First-principles data

According to hybrid DFT (HSE06), substitutional iron in diamond cubic Si [#227] (charge +1, spin 3/2, about Cs symmetry, nucleus: Si with 3 Si at 2.35 Å and 1 Fe at 2.43 Å, 2.43 Å from the atom with the most spin) (remark: not fully relaxed; may be spin-contaminated; not a gapped ground state in this method; sensitive to the k-mesh) has a net spin on the atom (in its Voronoi cell) of -0.242 electrons, a net s spin on the atom (in its PAW sphere) of -0.017 electrons, a net p spin on the atom (in its PAW sphere) of -0.109 electrons and a net d spin on the atom (in its PAW sphere) of 0.001 electrons. According to hybrid DFT (HSE06), chromium on the hafnium site in monoclinic HfO2 [#14] (charge -1, spin 3/2, about C1 symmetry, nucleus: Cr with 6 O at 1.92 to 2.23 Å, part of the defect and with the most spin) has a net spin on the atom (in its Voronoi cell) of 2.891 electrons, a net s spin on the atom (in its PAW sphere) of 0.023 electrons, a net p spin on the atom (in its PAW sphere) of 0.024 electrons and a net d spin on the atom (in its PAW sphere) of 2.843 electrons. According to r2SCAN on HSE06 geometries, the nitrogen-carbon pair (N(i)–C(i)) in 4H-SiC (4H polytype, charge 0, spin 1/2, about C1 symmetry, nucleus: Si with 4 C at 1.85 to 1.90 Å, 2.76 Å from the atom with the most spin) (remark: this charge is never the stable one) has a net spin on the atom (in its Voronoi cell) of 0.041 electrons.